{"compound": "CoAg2Cu5", "space_group": "P3m1", "method": "EAM (force field)", "compression modulus [GPa]": 122}